Simulation summary

Formula, Space group, System, Functional, Remark, Result
rutile TiO2, P42/mnm, "Cu on Ti's site, charge +2, spin 5/2, about C1 symmetry, nucleus: Cu with 6 O at 1.95 to 1.97 Å, part of the defect and with the most spin", PBEsol on HSE06 geometries, "transition-metal guests' couplings missed their lab check; a lower, rearranged state exists; not a gapped ground state in this method; the orbital term is left out, and may be large", dipolar ⁶³Cu hyperfine coupling A_dip (A∥ = A_iso + 2A_dip) -6.38 MHz
amorphous ternary oxide containing gallium and zinc in a mole ratio of 1 to 5, -, "interstitial H (charge 0; as H on metal; nearest metals Zn at 1.8 Å, Zn at 1.8 Å, Zn at 2.7 Å, Zn at 2.9 Å and Zn at 2.9 Å)", LAK on r2SCAN geometries, not checked against measurements; a learned potential made the glass; this form is never the stable one in HSE06, "root-mean-square width of the entire electron spin resonance spectrum arising from indium, gallium and hydrogen hyperfine interactions 11.6 mT; rms EPR linewidth ΔB_rms (whole pattern, In, Ga and H hyperfine structure, top-contributing nucleus left out) 0.5 mT; spin participation ratio (as a fraction of a cell of about 150 atoms) 0.067"
hydrogenated amorphous silicon nitride (SiN:H) with 20% H (modelled as Si44N62H26), -, "reaction Si-N + H2 → Si-H + H-N of one molecule with one Si-N bond, lowest found in a search over such bonds", r2SCAN+rVV10, this method missed its lab check on reaction energies; the glass is a bond-switching model, "ΔrE relative to the infinitely separated molecule and glass, negative if exoergic -0.69 eV"
atomic Ti adsorbed on Si-terminated C54-TiSi2(111) precovered with 2.2 Ti(Cp) per nm², -, surface cell area 1.82 nm², RPBE//rev-vdW-DF2, the same calculation in rev-vdW-DF2 missed its lab check on clean surfaces; the program warned about an electronic state, formation energy with respect to Ti(s) 0.16 eV
CuAu-I ordered In0.5Ga0.5As, -, "interstitial Ni, ordered alloy, lowest-energy configuration along the migration path", r2SCAN, a rival form or path lies close; not checked against measurements, "P_min (q = 0), lowest principal value of the elastic dipole tensor Pij (P > 0 for expansion) 0.0 eV; middle principal value of the elastic dipole tensor Pij at q = 0 (positive = expands the crystal) 3.0 eV; elastic dipole tensor, max. principal value (q = 0, > 0 for expansion) 5.6 eV"
alpha-alumina, R-3c, substitutional P impurity at the O site, HSE06, the host's gap may be too narrow; not checked against measurements, transition level ε(+1/0) measured from the VBM 3.64 eV; transition level ε(+1/0) measured down from the CBM 4.47 eV; transition level ε(0/−1) measured from the VBM 4.38 eV; transition level ε(0/−1) measured down from the CBM 3.73 eV
NH3 on an initially clean (100) surface of TaC, -, 0.78 intact molecules per nm², rev-vdW-DF2, -, shortest N-Ta bond length between adsorbate and surface 2.34 Å
"Si3H8(ads) → SiH3SiHSiH3(ads) + H(ads) on MoSi2(112) (tetragonal, Si termination, O precoverage 12.1 nm⁻²)", -, surface cell area 1.24 nm², RPBE//rev-vdW-DF2, the surface itself rearranges; the layer has a lower arrangement that the search missed; may include a further rebuilding of the surface, reverse reaction barrier with respect to separately adsorbed products 1.24 eV